Simulation summary

1. BVO<sub>4</sub> [I-4, tetragonal]: DFT-PBE (remark: doubtful) hole mass (harmonic mean over directions) 2.202 m_e
2. CdHgBe<sub>3</sub>Se<sub>5</sub> [Imm2, orthorhombic]: DFT-PBE hole mass (harmonic mean over directions) 0.292 m_e
3. LuYO<sub>2</sub>F<sub>2</sub> [R3m, rhombohedral]: DFT-PBEsol (remark: doubtful) hole mass (harmonic mean over directions) 3.410 m_e
4. LiLaSn<sub>2</sub>O<sub>6</sub> [P4/mmm, tetragonal]: DFT-PBEsol (remark: doubtful) hole mass (harmonic mean over directions) 2.012 m_e
5. Cd3AlGaSnO8 [Cm], -2% biaxial strain in the (010) plane: DFT-PBE (remark: doubtful) hole mass (harmonic mean over directions) 2.799 m_e
6. Cu2ZnTiS4 [I-42m, No. 121]: vdW-DF-cx (remark: doubtful) hole mass (harmonic mean over directions) 2.902 m_e
7. 15R-SiC [R3m], -0.5% uniaxial strain along [0001]: DFT-PBEsol hole mass (harmonic mean over directions) 0.620 m_e, energy relative to the unstrained cell 0.426 meV/atom, uniaxial stress, positive in tension -2.633 GPa; vs experiment: unstrained SiC (4H, P63mc): hole mass 1 m_e (density-of-states)
8. Ba<sub>2</sub>SrTi<sub>3</sub>O<sub>9</sub> [P-3m1, trigonal]: vdW-DF2 hole mass (harmonic mean over directions) 1.203 m_e
9. Ba<sub>3</sub>HfTi<sub>2</sub>O<sub>9</sub> [Pmm2, orthorhombic], (001) in-plane biaxial strain of +1.6%, no out-of-plane cell relaxation: WC (remark: doubtful) hole mass (harmonic mean over directions) 1.232 m_e
10. Ga<sub>2</sub>AlAs<sub>3</sub> [Imm2, orthorhombic]: GLLB-SC hole mass (harmonic mean over directions) 0.174 m_e
11. SnS<sub>2</sub>, sheet: PBE+SOC hole mass (harmonic mean over directions) 0.858 m_e
12. ordered Mg<sub>0.6</sub>Zn<sub>0.4</sub>O [R-3m, rhombohedral]: DFT-PBEsol hole mass (harmonic mean over directions) 1.162 m_e